antipolar orthorhombic (Pbca) HfO₂ doped with 6.25 cat.% Al, charge-compensated by oxygen vacancies on 1.56% of the O sites, in-plane cell vectors of the polar phase's (111) plane scaled by -1% biaxial strain, own orientation of lowest energy, one special quasi-random Hf₃₀Al₂O₆₃ cell | PBEsol (remark: not checked against measurements) | shortest pseudocubic lattice parameter: 4.961 Å | pseudocubic lattice parameter b_pc, with a_pc ≤ b_pc ≤ c_pc: 5.005 Å | max(a_pc, b_pc, c_pc): 5.175 Å
amorphous indium gallium zinc oxide with an atomic ratio of In:Ga:Zn = 1:3:2, In atom (neighbours O at 2.05, 2.09, 2.10, 2.15 and 2.32 Å; nearest metal In at 3.20 Å; 4.94 Å from the defect) at an O vacancy (charge +1; the missing O was bonded to 2 Ga and 1 Zn; nearest metals Ga at 1.8 Å, Ga at 1.8 Å, Zn at 2.1 Å, Ga at 2.9 Å and Zn at 3.5 Å) | r2SCAN (remark: not checked against measurements; a learned potential made the glass; this method's Ga and In couplings were 30 to 70% too small in two measured radicals; the isotropic part lacks core polarization; this form is never the stable one in HSE06) | ¹¹⁵In hyperfine tensor average (A_xx + A_yy + A_zz)/3: 25.2 MHz | ¹¹⁵In hyperfine coupling tensor principal component (smallest in magnitude): 23.9 MHz | intermediate-magnitude principal value of the ¹¹⁵In hyperfine tensor: 24.1 MHz | largest-magnitude principal value of the ¹¹⁵In hyperfine tensor: 27.6 MHz
H/Mo(110) with 28.6 H atoms nm⁻² adsorbed on the originally clean surface, reaction H(g) → H(surface), 0.84 nm² surface cell | r2SCAN+rVV10 (remark: this method missed its lab check; a rebuilt layer, which a real surface needn't reach) | average reaction energy from zero to this coverage: -2.69 eV
boron nitride (space group F4̄3m, No. 216), stretched along [110], otherwise unconstrained | r2SCAN | lateral strain normal to both the tensile axis and [001] at 1% elongation: 0.0 % | lateral strain normal to both the tensile axis and [001] at 2.5% elongation: 0.0 % | lateral strain normal to both the tensile axis and [001] at 5% elongation: 0.0 % | lateral strain normal to both the tensile axis and [001] at 7.5% elongation: -0.1 % | lateral strain normal to both the tensile axis and [001] at 10% elongation: -0.1 % | lateral strain normal to both the tensile axis and [001] at 12.5% elongation: -0.2 %
amorphous indium gallium zinc oxide with an atomic ratio of In:Ga:Zn = 2:1:2, O atom (of a hydroxyl; neighbours In at 2.10 Å (which has 6 O), Zn at 2.15 Å (5 O), In at 2.38 Å (5 O); H at 1.003 Å; 1.0 Å from the defect) at an O vacancy holding two H (charge +2; as one H on metal and a hydroxyl; the missing O was bonded to 2 In and 2 Zn; nearest metals In at 2.2 Å, In at 2.6 Å, Zn at 2.7 Å, Zn at 3.0 Å and In at 3.8 Å) | LAK ΔSCF on r2SCAN geometries (remark: a learned potential made the glass; the structure isn't a minimum in HSE06; without the cell's charged background, about 0.2 eV higher per unit of positive charge) | O 1s core-level binding energy shift relative to the O average in the defect-free film: 1.15 eV
6.25 cat% Sr-doped polar orthorhombic ZrO₂ (Pca21) with charge-compensating vacancies on 3.12% of the oxygen sites and dopants sequentially filling neighboring cation layers perpendicular to the c axis, mechanically free Zr₃₀Sr₂O₆₂ cell, single-domain switching, spacer layers turning polar and polar layers nonpolar | PBEsol (remark: not checked against measurements) | ΔE_sw (switching barrier): 67.1 meV per formula unit | E_reversed − E_initial (dopants fixed in place): 52.1 meV per formula unit | P_sp (half the switching charge along c): 45.3 μC/cm2
wurtzite-structure AlN containing 4.17 at.% strontium and 4.17 at.% tin relative to total cations, single-domain, fully relaxed Al₄₄Sr₂Sn₂N₄₈ supercell, one special quasi-random structure | PBEsol (remark: the same calculation in r2SCAN+rVV10 missed its lab check) | piezoelectric charge coefficient (d33): 6.9 pm/V | piezoelectric charge coefficient (d31): -2.8 pm/V | piezoelectric charge coefficient (d15): -4.0 pm/V | effective thin-film piezoelectric constant d33,f, clamped in plane, along c: 5.01 pm/V
Te-substituted 4H-SiC (P63mc, 2.78% of Si atoms replaced, dopant density 1.3×10²¹ cm⁻³), dopants: neutral and periodic, site: quasi-cubic, neighbors: 4 C, lattice: undoped r2SCAN, site symmetry: m, SOC: off | TASK on r2SCAN geometries (remark: not checked against measurements; another form is close in energy, and other methods may prefer it) | computed mean energy of the Te p level in the gap (above the valence band edge): 2.06 eV | computed bottom of the Te p level in the gap (above the valence band edge): 1.86 eV | computed top of the Te p level in the gap (above the valence band edge): 2.28 eV | occupation of the in-gap Te p state: 100 % | share on Te of the Te p level in the gap: 32 %
a regular Si-O bond near the interface of SiO2 on the polar faces of GaN, 1.3 Å into the amorphous SiO2 from interface 1, the Ga face, (0001), of GaN against SiO2, total charge 0, reaction: Si-O + HF → Si-F + H-O | r2SCAN (remark: one path at one site in one model; not checked against measurements) | E_IS relative to neutral site + HF(g): -0.77 eV | saddle-point energy relative to the neutral site and HF at infinite separation: 1.20 eV | final-state energy on the reaction path, measured from the unreacted neutral site and isolated HF: -1.08 eV
aqueous cleavage of the Zn-O bond of Zn(OH)(H2O)2-OZn(OH)(H2O)2 (a cluster model of an oxide of In, Ga, Zn or Sn, such as IGZO or ITO) by HO2⁻ (keeping its O-O bond), extra explicit waters: 3, etchant: 1 M, path: new group binds to the metal first | r2SCAN-D4/SMD//B3LYP-D4 (remark: this method missed its lab check; includes the metal's uptake of water; the metal may hold too few waters; forms with a further bridge, which can be much lower, were left out) | complexation free energy at 25 °C (reactant complex minus separated reactants): -37.7 kJ/mol | Gibbs free energy difference ΔG at 25 °C of transition state 1 (Zn-O formation accompanied by H transfer) with respect to the sum of the isolated reactants: -30.4 kJ/mol | Gibbs free energy of the intermediate (bond intact, new non-water ligand on the metal) relative to the separated reactants at 25 °C: -37.5 kJ/mol | G(TS2) − G(separated reactants) for the Zn–O bond-breaking step at 25 °C: -14.7 kJ/mol | ΔG of the product complex vs. separated reactants (25 °C): -26.4 kJ/mol
monoclinic ZrO2 (space group P21/c), C on O's site next to F on O's site, charge -1, on the O site with 4 Zr at 2.15 to 2.27 Å and the O site with 3 Zr at 2.05 to 2.16 Å, atom: Zr with 5 O at 2.08 to 2.29 Å, 1 C at 2.12 Å and 1 F at 2.35 Å, 2.1 Å from the defect | HSE06 ΔSCF on r2SCAN geometries (remark: such values missed their lab check, which had only other elements) | Zr 3d BE shift vs. pristine crystal: -1.24 eV
isolated neutral Ba–La atom pair, lowest electronic state found, head-on collision, vs. center-of-mass energy | scalar-relativistic ωB97M-V (remark: not checked against measurements) | classical turning point at 1000 eV: 0.751 Å | classical turning point at 3000 eV: 0.538 Å
rock salt titanium mononitride (space group Fm3̄m, No. 225), Co_{Ti} center | r2SCAN (remark: not checked against measurements) | defect relaxation volume: -0.7 Å^3 | m_loc (solute): 2.0 μ_B | defect-induced change in total magnetic moment: 2.5 μ_B | formation energy sensitivity to equibiaxial tensile strain in the (001) plane, ∂E_form/∂ε: 20 meV/% | strain derivative of the defect formation energy under uniaxial tension along [100]: 8 meV/%
an adlayer of OH on Pt(111), 1.29 nm² cell | r2SCAN+rVV10//rev-vdW-DF2 (remark: at best metastable in rev-vdW-DF2; lies above a mixture of thinner and denser layers in rev-vdW-DF2) | E_form per adsorbate (mean, 4.7 nm⁻², reference states H₂O(g), H₂(g)): 0.40 eV
the reaction SiBr3CH3* → SiBr2CH3* + Br* on Si-terminated NbSi2(10-12) | optB88-vdW//rev-vdW-DF2 (remark: not checked against measurements) | reaction energy relative to isolated adsorbed species, without coadsorbate interactions: -1.15 eV
wurtzite Al₀.₆₇Sc₀.₃₃N doped with 16.7% Ga on the cation sites, (0001) film, +2% biaxial strain, one Al₂₄Sc₁₆Ga₈N₄₈ SQS, lowest-barrier unconstrained switching path found, 48 f.u. | r2SCAN+rVV10 (remark: not checked against measurements) | ΔE_sw (switching barrier): 62.4 meV per formula unit
Ir(cod) adsorbed on Ir(211), cod: 1,5-cyclooctadiene | rev-vdW-DF2 | net QTAIM charge on the adsorbate: 0.23 e | work function change upon adsorption at one adsorbate per 1.09 nm²: -1.06 eV | ω_max of the adsorbate (harmonic): 2989 1/cm
transition state of the gas-phase ligand metathesis of MoCl₅ with Zn(C₂H₅)₂ yielding Mo(C₂H₅)Cl₄ and Zn(C₂H₅)Cl, on the doublet surface | ωB97X-D3(BJ) | interatomic distance R(Mo-Cl) of the cleaving bond: 2.29 Å | MBO of the breaking Mo–Cl bond: 1.04 | interatomic distance R(Zn-C) of the cleaving bond: 1.98 Å | MBO of the breaking Zn–C bond: 0.89 | incipient Mo–C bond distance: 3.12 Å | Mayer bond order of the forming Mo-C bond: 0.13
isolated neutral As–Br atom pair, lowest electronic state found, interaction energy divided by the bare nuclear Coulomb repulsion | scalar-relativistic r2SCAN (remark: not checked against measurements) | interatomic screening function at 2 Å separation: -0.000241 | interatomic screening function at 2.2 Å separation: -0.000379
gas-phase reaction Ir(allyl)(cod) → Ir(cod) + allyl, cod: 1,5-cyclooctadiene | a collision-limit estimate on PBE0-D3(BJ) (remark: not checked against measurements) | log10 of an upper bound on the high-pressure rate constant in s⁻¹ at 200 °C: -21.0 | log10 of an upper bound on the high-pressure rate constant in s⁻¹ at 300 °C: -13.8 | log10 of an upper bound on the high-pressure rate constant in s⁻¹ at 400 °C: -8.8
dissociative electron attachment to gas-phase Si(CF₃)F producing SiF⁻ and CF₃ | CCSD(T)//ωB97X-D3(BJ) (remark: not checked against measurements) | E_th (thermochemical, 0 K): 2.20 eV
gaseous Ge(O)Me2⁺, doublet, cation of: dimethyloxogermanium | ωB97X-D3(BJ) | Hirshfeld atomic charge of Ge: 0.77 e | Hirshfeld atomic charge of O: -0.09 e | Hirshfeld charge per methyl ligand: 0.16 e | Ge Hirshfeld spin population: 0.02 | O Hirshfeld spin population: 0.92 | Hirshfeld spin population per CH3 ligand: 0.03
clean Si₀.₇₅Ge₀.₂₅(001)-(2×1) at the in-plane lattice constant of Si (−1.0% strain), reaction SiH3CH3(g) → SiH2CH3* + H* (dissociative adsorption) at the two atoms of one dimer (bare Si and bare Si), 2.36 nm² surface cell | r2SCAN+rVV10 (remark: one random arrangement of the alloy) | ΔE_ZPE of the intrinsic activation barrier (adsorbed state → TS): -0.02 eV | ZPE correction to the transition state energy, referenced to the separated reactants: 0.01 eV | ZPE correction to the adsorption energy of the unreacted adsorbed state: 0.03 eV | zero-point energy correction to the reaction energy from the separated reactants to the product: 0.04 eV
SiC (space group P63mc), cleavage through a sheet of interstitial H in the (0001) plane, 4H polytype, 12.2 H per nm² or 1 per primitive cell of the plane, neutral cell, cut between atomic planes 1.89 Å apart, with Si outermost on one side and C on the other | r2SCAN (remark: not checked against measurements; may depend on the slab's thickness; the guests by themselves already part the crystal) | change in the work of rigid separation from the pure host value, per hydrogen atom: -3.75 eV